DFT results

Formula; Functional; Remark; Result
Σ33(225)[1-10] symmetric tilt GB in fcc Au; DFT-r2SCAN; "not checked against measurements; a lower structure may exist; may depend on the cell's size"; W_sep (to plain, relaxed crystal faces) 1.83 J/m²
the Σ33 (441)[1-10] symmetric tilt grain boundary in rock-salt TiN; DFT-r2SCAN; not checked against measurements; "W_sep (to plain, relaxed crystal faces) 3.74 J/m²; work of separation of the perfect crystal along the grain boundary planes 6.06 J/m²"
Σ7 (321)[-111] symmetric tilt grain boundary in rock-salt TaC; DFT-r2SCAN; not checked against measurements; "W_sep (to plain, relaxed crystal faces) 4.30 J/m²; work of separation of the perfect crystal along the grain boundary planes 6.76 J/m²"
the Σ13 (320)[001] symmetric tilt grain boundary in diamond-cubic Si; DFT-r2SCAN; not checked against measurements; "W_sep (to plain, relaxed crystal faces) 2.66 J/m²; work of separation of the perfect crystal along the grain boundary planes 3.31 J/m²"
(31-41) TB in WC-type TaN; DFT-r2SCAN; not checked against measurements; "W_sep (to plain, relaxed crystal faces) 3.37 J/m²; work of separation of the perfect crystal along the grain boundary planes 6.56 J/m²"
the Σ17 (223)[1-10] symmetric tilt grain boundary in diamond-cubic Ge; DFT-r2SCAN; "not checked against measurements; a lower structure may exist; may depend on the cell's size"; W_sep (to plain, relaxed crystal faces) 1.91 J/m²
Σ29 (423)[11-2] symmetric tilt grain boundary in bcc W; DFT-r2SCAN; not checked against measurements; "W_sep (to plain, relaxed crystal faces) 5.14 J/m²; work of separation of the perfect crystal along the grain boundary planes 7.84 J/m²"
(21-32) TB in WC-type MoP; DFT-r2SCAN; not checked against measurements; "W_sep (to plain, relaxed crystal faces) 2.65 J/m²; work of separation of the perfect crystal along the grain boundary planes 4.61 J/m²"